r2SCAN+rVV10 gives Fe4PdNi7 [P-1] a density of states within about 0.4 eV of the Fermi level of 0.777 states/eV per atom, a spin polarisation near the Fermi level of -64.72 % and a largest spin moment on one atom of 3.103 μB.
HSE06+D3(BJ) predicts that 1T-VS2 [P-3m1] has a density of states within about 0.4 eV of the Fermi level of 0.056 states/eV per atom, a spin polarisation near the Fermi level of 42.47 % and a largest spin moment on one atom of 1.137 μB.